compound & symmetry & case & method & remark & result \\
\hline
gaseous MoO(Me-amd)⁻ & - & triplet, anion of: (N,N'-dimethylacetamidinato)oxomolybdenum & ωB97M-V//ωB97X-D3(BJ) & the singlet is spin-contaminated, so the true gap is probably about twice this; a ground state's spin is unsure & electronic energy difference (singlet minus triplet) 0.16 eV \\
α-Al2O3 & R-3c & P substituting for O, q = +5, P relaxed off-site to a vacancy–interstitial-like geometry, no electron–phonon scattering, defect density 1e20 cm⁻³ & PBEsol (partly with r2SCAN force constants) + T-matrix and Boltzmann transport & the same calculation in r2SCAN missed its lab check on dopants that give free carriers & mean inverse phonon lifetime at 2 THz from the defect mass difference alone 0.025 ns⁻¹; mean inverse phonon lifetime at 3 THz from the defect mass difference alone 0.14 ns⁻¹; mean inverse phonon lifetime at 4 THz from the defect mass difference alone 0.49 ns⁻¹; mean inverse phonon lifetime at 6 THz from the defect mass difference alone 4.1 ns⁻¹; mean inverse phonon lifetime at 8 THz from the defect mass difference alone 14 ns⁻¹; mean inverse phonon lifetime at 12 THz from the defect mass difference alone 27 ns⁻¹ \\
the reaction SiF4* → SiF3* + F* on Co/Si-terminated CoSi(100) & - & - & optB88-vdW//rev-vdW-DF2 & not checked against measurements & ΔE_rxn (species adsorbed separately) -0.64 eV \\
bare (0001)-oriented cobalt surface & - & ordered monolayer of the thiol C8H18S (R-SH → RS* + ½ H2, R = octyl), molecules packed at 3.81 per nm², 1 to a cell & r2SCAN+rVV10 on rev-vdW-DF2 geometries & not checked against measurements; uncertain by about 0.2 μB & change in spin moment of the ferromagnetic slab upon adsorption 0.1 μB per molecule \\
ZrO2 in the polar orthorhombic Pca2_1 structure with Ta replacing 12.5% of the cations and 3.12% of the cation sites left empty for charge compensation & - & 0 GPa, one Zr27Ta4O64 quasirandom supercell, spatially uniform +P to −P switching, cross-plane oxygen motion through Pbcm & DFT-PBEsol & the same calculation in r2SCAN+rVV10 missed its lab check; real films switch at far lower fields & forward intrinsic coercive field (maximum-slope estimate from the switching path) 16.0 MV/cm; intrinsic Ec from the steepest slope of the path (backward) 16.6 MV/cm \\
amorphous In-Ga oxide (In:Ga = 2:1) & - & O atom (bonded to 4 In; 3.00 Å from the defect) at interstitial H (charge +1; as a hydroxyl; nearest metals In at 2.4 Å, In at 2.6 Å, In at 2.7 Å, In at 2.7 Å and Ga at 2.9 Å) & DFT-r2SCAN & such values missed their lab check; a learned potential made the glass & ¹⁷O quadrupole coupling constant (C_Q) 2.84 MHz; η (EFG) 0.57 \\
otherwise H-covered Si(001)-2×1 & - & reaction C2H5* → H* + C2H4(g) (β-hydride elimination; the group's β H atom goes to the Si atom that bore the alkyl) at the two atoms of one dimer (Si-C2H5 and Si-H), 2.36 nm² cell & rev-vdW-DF2//r2SCAN+rVV10 & not checked against measurements & ΔE to the non-interacting products (reaction energy) 1.53 eV; reaction energy ΔE before by-product desorption, products adsorbed 1.39 eV; desorption energy of the gaseous product 0.14 eV \\
electron-attachment-induced cleavage of vapor-phase SiH2(NSi2H6) into neutral SiH(NSi2H6) and the atomic hydrogen anion & - & - & CCSD(T)//ωB97X-D3(BJ) & not checked against measurements & thermochemical threshold at 0 K 1.58 eV \\
aqueous [Pb(C2O4)(H2O)3] & - & square pyramidal, singlet, ligand bound by 2 carboxyl O; ligand, in any protonation state: oxalate & B3LYP-D4/C-PCM with 12 explicit outer waters & - & ⟨r(Pb–O_carboxyl)⟩ 2.462 Å; average Pb–OH₂ bond length 2.613 Å; number of hydrogen bonds donated to outer-sphere water molecules 5; nHB accepted from outer-shell waters 5 \\
amorphous In-Ga-Zn oxide (In:Ga:Zn = 4:2:3) & - & O atom (bonded to 1 In and 3 Zn at 1.97 to 2.14 Å), defect-free, quenched sample 6 & r2SCAN with semicore states & such values missed their lab check; a learned potential made the glass & ¹⁷O quadrupole coupling constant (C_Q) 2.52 MHz \\
4H-SiC & - & In substituting for C, 4H, C(h) site, charge state +1, 2 unpaired electrons, free-carrier scattering neglected, directionally averaged & r2SCAN + T-matrix and Boltzmann transport & this method missed its lab check on dopants that give free carriers; the defect's scattering is probably a little low; leaves out scattering by the defect's spin or reorientation; rough, as it's largely extrapolated to long waves & kL (300 K, defect conc. 1e21 cm⁻³) 37.4 W/m-K \\
Cu & Fm-3m & decohesion at a (111) layer of scandium atoms substituting for copper, 4.52 Sc atoms/nm² (1 per 4 primitive surface cells), charge-neutral supercell, cleaved between atomic layers 2.06 Å apart & DFT-r2SCAN & - & decohesion energy without relaxation at a separation of 0.25 Å beyond the equilibrium interplanar spacing 0.244 J m⁻²; decohesion energy without relaxation at a separation of 0.45 Å beyond the equilibrium interplanar spacing 0.614 J m⁻²; decohesion energy without relaxation at a separation of 0.5 Å beyond the equilibrium interplanar spacing 0.714 J m⁻²; decohesion energy without relaxation at a separation of 0.65 Å beyond the equilibrium interplanar spacing 1.009 J m⁻²; decohesion energy without relaxation at a separation of 0.9 Å beyond the equilibrium interplanar spacing 1.459 J m⁻²; decohesion energy without relaxation at a separation of 1.4 Å beyond the equilibrium interplanar spacing 2.117 J m⁻² \\